Formula & Symmetry & Method & Mean atomic volume [Å^3/atom] \\
\hline
GeRhTe3 & R-3 & HSE06+D3 & 27 \\